DFT results

[DFT-PBEsol] SbVO4 [I41md], neutral V-on-Sb antisite, 24-atom cell, from the pure elements: defect formation energy = -3.12 eV
[DFT-r2SCAN] Sc3Cu3SeS5 [P31m]: volume = 18.6 Å³/atom